With r2SCAN+rVV10, we obtain for one Ne atom in glassy ZnSnO3 (most favorable site in one cell, center to nearest glass atom 2.23 Å before insertion, shortest contact after insertion 2.47 Å for Ne–O) (remark: not checked against measurements; a learned potential made the glass; a lower site may be missing) an insertion energy (from the gas phase, negative when bound) of 0.53 eV and a solution-energy zero-point correction ΔE_ZPE of 0.04 eV.

With rev-vdW-DF2, we obtain for the band of the bend of NH bonded to two Si (mixed with the antisymmetric Si-N stretch of NH bonded to two Si; one mode per cell) at the reacting site after the step O-H* + Hf(NMe2)4 → O-Hf(NMe2)3* + HNMe2 on β-Si3N4(0001) with 6.0 OH and 6.0 NH per nm² (1.5 nm² cell) (remark: not checked against measurements; the product may have lower forms) an absolute IR intensity A per cell (E-field perpendicular to the surface) of 1.8 km/mol.

With a mean-field microkinetic model on r2SCAN+rVV10//rev-vdW-DF2 (worse than guessing on published processes), we obtain for thermal ALD of Co on Co(0001) from Co(CH2CHCH2)(CO)3, then (CH3)3CNH2 (doses: 10 Pa for 2 s then 100 Pa for 10 s, with 5 s purges) (remark: this model missed its lab check; the model has no sink for the precursor's carbon, so any that stays limits growth; saturation is unsure, as dense layers rebuild the surface; unlimited, CVD-like growth from an endless supply of gas, with solid C favoured) a net Co growth per cycle at 200 °C of 0.17 atoms/nm².

Calculations on the reaction O-SiMe3* + [AlMe2(OiPr)]2 → O-Al2Me3(OiPr)2* + SiMe4 (inhibitor's displacement; following O-H* + SiMe3(NMe2) → O-SiMe3* + HNMe2; the grafted Si is bonded to one O of the surface) on hydroxyl-terminated α-Al2O3(0001), 15.3 bridging OH per nm² (cell cross-section 1.37 nm² parallel to the surface) with r2SCAN+rVV10 yield a ΔZPE‡ (transition state minus adsorbed state) of -0.04 eV, a zero-point vibrational contribution to the energy of the activated complex, relative to the separated reactants of -0.04 eV, a zero-point vibrational energy (ZPVE) correction to the adsorption energy of the reactant before it reacts of 0.00 eV and a zero-point energy correction to the reaction energy from the separated reactants to the separated products of 0.02 eV.

With DFT-r2SCAN, we obtain for H_i near the o-Hf0.5Zr0.5O2(100)/a-Al2O3 interface (within amorphous Al2O3, 0.1 Å off interface 1, attached to 1 O in charge state q = +1, to 2 Al in charge state q = -1) (remark: one site in one model; its depth differs with its charge; the same calculation in HSE06 missed its lab check) a Fermi energy, from the orthorhombic Hf0.5Zr0.5O2 VBM, at which charge states +1 and -1 are equally stable of 3.22 eV.

With ωB97M-V/C-PCM//B3LYP-D4, we obtain for the aqueous cleavage of the Si-O bond of Si(OH)3-OB(OH)3⁻ (a cluster model of borosilicate glass) by two HF (3 further explicit waters, etchant at 1 mol/L, its parts already together, associative path) (remark: this method missed its lab check) a Gibbs free energy of the reactant complex relative to the separated reactants at 25 °C of -24.2 kJ mol⁻¹, a Gibbs free energy of the first transition state (Si-F bond formation) relative to the separated reactants at 25 °C of 18.9 kJ mol⁻¹, a ΔG for forming the first intermediate, an adduct, from the separate reactants at 25 °C of 14.4 kJ mol⁻¹, a G_rel of the 2nd TS (H transfer, 25 °C, reference: reactants at infinite separation) of 28.3 kJ mol⁻¹, a Gibbs free energy of the second intermediate (adduct) relative to the separated reactants at 25 °C of -18.0 kJ mol⁻¹ and a ΔG(separated reactants → Si-O cleavage TS3) at 25 °C of -2.3 kJ mol⁻¹.

With HSE06-D3(BJ)//r2SCAN+rVV10 with a ωB97M-V cluster correction, we obtain for the reaction O-SiI3* + H2O → O-SiI2(OH)* + HI (co-reactant's ligand exchange; following O-H* + SiI4 → O-SiI3* + HI; the grafted Si is bonded to one O of the surface) on hydroxylated α-cristobalite SiO2(101) (single silanols, 4.9 OH/nm²) (calculated in a cell of 1.63 square nanometers) (remark: r2SCAN+rVV10 missed its lab check on barriers) an intrinsic activation energy (adsorbed state to transition state) of 0.93 eV, a ΔE_TS (vs. separated reactants) of 0.21 eV and a reverse activation energy relative to the adsorbed products of 1.14 eV.

Calculations on the reactant complex of the gas-phase oxidative addition Rh(MeCp) + CH3CH2I → Rh(C2H5)(MeCp)I (triplet) with PW6B95-D3(BJ)//ωB97X-D3(BJ) (remark: not checked against measurements) yield a ΔH(298 K) relative to separated reactants of -93.6 kJ mol⁻¹.

With optB88-vdW//rev-vdW-DF2, we obtain for the Si3H8* + Cl* → SiH3SiH2SiH2* + HCl* step on Si-terminated NiSi2(111) bearing a Cl precoverage of 8.7 atoms per nm² (1.15 nm² of surface per periodic cell) (remark: the same calculation in rev-vdW-DF2 missed its lab check on clean surfaces' barriers; the surface itself rearranges; the layer rearranges into a higher form than its reference, and a lower one may exist; the barrier may be too high, as the path starts above the reactants' lowest state; only an estimate, as no saddle converged) an E_TS − E_IS, with the reactants adsorbed separately as the initial state of 2.60 eV and an E_a of the reverse step, with the products adsorbed apart as the reference of 1.87 eV.

Calculations on a Ga atom (bonded to 5 O; to 6 O without the defect; 2.33 Å from the defect) at an O vacancy with one H 2.1 Å away (charge -1; as H on metal; the missing O was bonded to 2 In, 1 Ga and 1 Zn; the metals nearest to the vacant site are In at 1.3 Å, In at 2.1 Å, Ga at 2.3 Å, Zn at 2.7 Å and Ga at 3.4 Å) in amorphous phase of InGaZnO4 (3 K/ps quench) with LAK on r2SCAN geometries (remark: such values missed their lab check; a learned potential made the glass; metals trap two of the electrons, and in HSE06 such forms are almost never as stable as charge +1) yield a nuclear quadrupole coupling constant C_Q of ⁷¹Ga of -11.2 MHz.

Calculations on loss of one H atom from adsorbed C2H5 to the surface, forming C2H4* and H*, on Al-terminated Ni2Al3(10-11) with harmonic transition-state theory on r2SCAN+rVV10//rev-vdW-DF2 (remark: the same calculation in rev-vdW-DF2 missed its lab check on barriers) yield a log10(k_f/s⁻¹) at 200 °C of -0.2, a log10(k_f/s⁻¹) at 300 °C of 2.1, a log10(k_f/s⁻¹) at 400 °C of 3.7 and a log10 of the reverse reaction rate per site in s⁻¹ at unit coverages and 300 °C of 0.0.

With G0W0 from r2SCAN + r2SCAN+rVV10 relaxation energies, we obtain for interstitial Pd in α-dibismuth triselenide (remark: a lower state may be missing; spin-orbit coupling matters here, and is left out; less sure for a partly filled d or f shell; a charge may not be stable; not converged with the cell's size; not checked against measurements) an E(+1/0) - E_VBM of 0.37 eV.

With DFT-r2SCAN, we obtain for a Zn atom (bonded to 4 O; 2.07 Å from the defect) at an O vacancy (charge +2; the missing O was bonded to 1 Ga and 3 Zn; nearest metals Zn at 1.8 Å, Zn at 2.1 Å, Zn at 2.3 Å, Ga at 2.5 Å and Zn at 3.2 Å) in amorphous gallium-zinc oxide (1:5 Ga:Zn) (remark: such values missed their lab check; a learned potential made the glass) a C_Q (e²qQ/h) of ⁶⁷Zn of 35.0 MHz and an EFG tensor asymmetry of 0.63.

Calculations on Cl transfer to the surface (SiH3Cl* → SiH3* + Cl*) on the Si-terminated Mo3Si(110) slab with a preadsorbed I layer of 5.9 atoms nm⁻² (1.35 nm² of surface per periodic cell) with optB88-vdW//rev-vdW-DF2 (remark: not checked against measurements; an adsorbed state may be short-lived) yield a Δ_rE for separately adsorbed species of 1.28 eV.

With PBEsol on HSE06 geometries, we obtain for an N vacancy (charge +3; 1.2 Å into the amorphous Si3N4 from the interface at the metal face (0001) of Al0.25Ga0.75N; nearest its centre are Si at 2.1 Å, Ga at 2.3 Å and N at 2.5 Å) in a stack of Si3N4/Al0.25Ga0.75N stack with interfaces on the polar Al0.25Ga0.75N faces (remark: atoms' shifts narrowly missed their lab check; one small model of the interface) a defect-induced Si 2p BE shift in the initial-state approximation (one atom, 2.1 Å from the defect center) of 1.94 eV, a defect-induced Ga 2p BE shift in the initial-state approximation (one atom, 2.3 Å from the defect center) of 1.95 eV, a defect-induced N 1s BE shift in the initial-state approximation (one atom, 2.5 Å from the defect center) of 2.10 eV, a defect-induced N 1s BE shift in the initial-state approximation (one atom, 2.6 Å from the defect center) of 2.00 eV, a defect-induced Si 2p BE shift in the initial-state approximation (one atom, 2.9 Å from the defect center) of 1.98 eV and an initial-state N 1s core-level shift (CLS) in binding energy due to the defect for a single atom at 2.9 Å from its centre (lower in value of 2 inequivalent sites there) of 1.20 eV.

Calculations on an O atom (bonded to 1 Ga and 2 Zn; 3.47 Å from the defect) at an O vacancy holding one H (charge -1; as H on metal; the missing O was bonded to 1 Ga and 3 Zn; nearest metals Zn at 1.7 Å, Ga at 1.8 Å, Zn at 2.1 Å, Zn at 2.1 Å and Ga at 3.4 Å) in amorphous phase of In-Ga-Zn-O with 1:3:6 cation stoichiometry with HSE06 on r2SCAN geometries (remark: such values missed their lab check; a learned potential made the glass; it may ionize in a larger cell; metals trap two of the electrons, and in HSE06 such forms are almost never as stable as charge +1) yield a ¹⁷O C_Q of 4.72 MHz.

Calculations on an O vacancy near the interface of amorphous La2O3 on amorphous HfO2 (1.2 Å into the amorphous HfO2 from interface 2, at a site bonded to 3 Hf + 1 La) with DFT-HSE06 (remark: one site in one model) yield a total spin moment in charge state +2 of 0.00 μ_B and a nearest Hf–Hf spacing across the vacancy for q = +2 of 3.25 Å.

With r2SCAN+rVV10//rev-vdW-DF2, we obtain for the reaction IrF6* → IrF5* + F* on Si-terminated IrSi(011) (axes b < a < c) precovered with 7.6 Si per nm² (1.57 nm² cell) (remark: the same calculation in rev-vdW-DF2 missed its lab check on clean surfaces' barriers; the surface itself rearranges; the clean surface's value is doubtful; further bonds break past the saddle; it binds differently on the clean surface) a change in transition-state energy from the clean surface, with both energies relative to the gas of -1.71 eV.

Calculations on the aqueous cleavage of the Si-C bond of SiF3-CH2NH2 (a cluster model of a low-k film, as made or after a plasma) by OH⁻ (3 further explicit waters, etchant at 1 mol/L, associative path) with LC-ωPBE-D3(BJ)/SMD//B3LYP-D4 (remark: this method missed its lab check) yield an activation free energy at 25 °C (largest rise from the reactants or any earlier minimum) of 118.0 kJ mol⁻¹ and a base-10 logarithm of the per-bond Eyring rate in s⁻¹ at 25 °C and an etchant concentration of 1 mol L⁻¹ of -7.9.

Calculations on C replacing Zn in cubic zinc telluride in F-43m (charge state 0, 1×10²⁰ defects per cm³) with HSE06 (partly with r2SCAN force constants) + T-matrix and Boltzmann transport (remark: the same calculation in r2SCAN missed its lab check; from a small supercell, whose images affect the defect strongly) yield a lattice thermal conductivity κ_L at room temperature in the mass-only approximation for defect scattering of 16.5 W m-1 K-1 and a κ_lat at room temperature with the defect modeled as a pure force-constant perturbation of 9.77 W m-1 K-1.

Calculations on the aqueous cleavage of the Si-Si bond of SiH(SiH3)2-SiH3 (a cluster model of silicon) by HF2⁻ (6 further explicit waters, etchant at 1 mol/L, associative path) with ωB97M-V/SMD//B3LYP-D4 (remark: this method missed its lab check; the change with temperature is unreliable; rough, as its top isn't a saddle) yield an activation free energy at 80 °C (largest rise from the reactants or any earlier minimum) of 132.1 kJ mol⁻¹ and a base-10 logarithm of the per-bond Eyring rate in s⁻¹ at 80 °C and an etchant concentration of 1 mol L⁻¹ of -6.7.

Calculations on an O atom (bonded to 3 In and 1 Zn; 2.87 Å from the defect) at interstitial H (charge +1; as a hydroxyl; nearest metals Zn at 2.3 Å, In at 2.6 Å, In at 2.6 Å, In at 2.6 Å and In at 3.0 Å) in amorphous phase of In-Ga-Zn-O with 3:1:1 cation stoichiometry with DFT-r2SCAN (remark: such values missed their lab check; a learned potential made the glass; the structure isn't a minimum in HSE06; includes a lasting rearrangement of the glass) yield a ¹⁷O C_Q of 1.30 MHz and an EFG tensor asymmetry of 0.39.

Calculations on the reaction SiH3Cl* → SiH2Cl* + H* on Si-terminated PtSi(011) (axes b < a < c) precovered with 5.1 F per nm² (1.58 nm² of surface per periodic cell) with optB88-vdW//rev-vdW-DF2 (remark: not checked against measurements; the surface itself rearranges; the layer rearranges into a higher form than its reference, and a lower one may exist; the products may have a lower form, or attract) yield a Δ_rE for separately adsorbed species of 0.73 eV.

With RPBE//r2SCAN+rVV10, we obtain for the removal of one surface atom as Ag(g) on silver (111) surface, bare before adsorption, with 13.9 × 10¹⁴ O atoms/cm² adsorbed (simulation cell with a 0.86 nm² cross-section parallel to the surface) (remark: not checked against measurements; a rebuilt layer, which a real surface needn't reach; an upper bound) an E_rem, lowest value among the sites found, any ligands sourced from the surface of 2.08 eV.